DFT results

amorphous HfO2 with 6.7 OH per nm², reaction O-H* + HfCp(NMe2)3 → O-Hf(C5H5)(NMe2)2* + HNMe2 (HfCp(NMe2)3 = (cyclopentadienyl)tris(dimethylamido)hafnium) at a full inhibitor layer of octylphosphonic acid (bound by OctPO3H2 + OH* → PC8H17O3* + H* + H2O; 5.0 per nm²), 1.19 nm² cell, gas at 10 Pa | transition-state theory on rev-vdW-DF2//r2SCAN+rVV10 (remark: not checked against measurements; a structure isn't fully relaxed; from a constrained structure, not a true saddle; one patch of a glass that a learned potential made; the final products' energy is unknown; the reference layer relaxed to a lower form; with estimated vibrations) | log₁₀ of the net reaction rate per surface site (s⁻¹) at 150 °C, side reactions ignored: -221.0 | log₁₀ of the net reaction rate per surface site (s⁻¹) at 250 °C, side reactions ignored: -180.2 | log₁₀ of the net reaction rate per surface site (s⁻¹) at 350 °C, side reactions ignored: -152.4
bare Cu(111) surface, reaction HfCl4 → HfCl3* + Cl* at a full inhibitor layer of phenylphosphonic acid (bound by PhPO3H2 → PC6H6O3* + ½ H2; 4.7 per nm²), 1.48 nm² cell, gas at 10 Pa | transition-state theory on r2SCAN+rVV10 (remark: not checked against measurements; from a constrained structure, not a true saddle; the final products' energy is unknown; the inhibitors move aside, over an unknown barrier; the top may be a constrained point on the way into the layer; with estimated vibrations) | log₁₀ of the net reaction rate per surface site (s⁻¹) at 150 °C, side reactions ignored: -31.0 | log₁₀ of the net reaction rate per surface site (s⁻¹) at 250 °C, side reactions ignored: -25.0 | log₁₀ of the net reaction rate per surface site (s⁻¹) at 350 °C, side reactions ignored: -20.9
methylated amorphous SiO2 (a model of SiOCH), with 2.8 Si-CH3 and 1.4 OH per nm², reaction O-[C3H9Si]* + TiI4 → O-TiI3* + [C3H9Si]I at a full inhibitor layer of (dimethylamino)trimethylsilane (bound by SiMe3(NMe2) + H* → SiC3H9* + C2H7N; 0.7 per nm²), 1.45 nm² cell, gas at 10 Pa | transition-state theory on HSE06-D3(BJ)//r2SCAN+rVV10 (remark: not checked against measurements; one patch of a glass that a learned potential made; the slab may have a lower form; with estimated vibrations) | log₁₀ of the net reaction rate per surface site (s⁻¹) at 250 °C, side reactions ignored: -12.7 | log₁₀ of the net reaction rate per surface site (s⁻¹) at 400 °C, side reactions ignored: -10.0 | log₁₀ of the net reaction rate per surface site (s⁻¹) at 550 °C, side reactions ignored: -8.2
bare W(110) surface, reaction MoOCl4 → MoOCl3* + Cl* at a full inhibitor layer of butanethiol (bound by BuSH → C4H9S* + ½ H2; 6.1 per nm²), less one molecule per cell,, 1.48 nm² cell, gas at 10 Pa | transition-state theory on r2SCAN+rVV10 (remark: not checked against measurements; from a constrained structure, not a true saddle; other bonds change too; the inhibitors move aside, over an unknown barrier; the product can fall back, so it assumes a further step that takes 1 s; the reference layer relaxed to a lower form; with estimated vibrations) | log₁₀ of the net reaction rate per surface site (s⁻¹) at 250 °C, side reactions ignored: 3.0 | log₁₀ of the net reaction rate per surface site (s⁻¹) at 400 °C, side reactions ignored: 2.3 | log₁₀ of the net reaction rate per surface site (s⁻¹) at 550 °C, side reactions ignored: 1.9
bare Ru(0001) surface, reaction Ru(EtCp)2 → C14H17Ru* + H* (by C-H scission; Ru(EtCp)2 = bis(ethylcyclopentadienyl)ruthenium) at a full inhibitor layer of phenol (bound by phenol → C6H5O* + ½ H2; 2.5 per nm²), 1.57 nm² cell, gas at 10 Pa | transition-state theory on optB88-vdW//r2SCAN+rVV10 (remark: not checked against measurements; assumes that the H is carried off; the inhibitors move aside, over an unknown barrier; with estimated vibrations) | log₁₀ of the net reaction rate per surface site (s⁻¹) at 150 °C, side reactions ignored: -13.8 | log₁₀ of the net reaction rate per surface site (s⁻¹) at 250 °C, side reactions ignored: -11.5 | log₁₀ of the net reaction rate per surface site (s⁻¹) at 350 °C, side reactions ignored: -9.9